Simulation summary

- Mg3CdTe4 (P-43m), Sb(Cd), atomically ordered alloy: r2SCAN+rVV10 Bader charge on Sb for defect charge state q = +2 0.64 e, Bader charge on Sb for defect charge state q = +1 0.67 e, Bader charge on Sb for defect charge state q = 0 0.42 e, Bader charge on Sb for defect charge state q = -1 0.00 e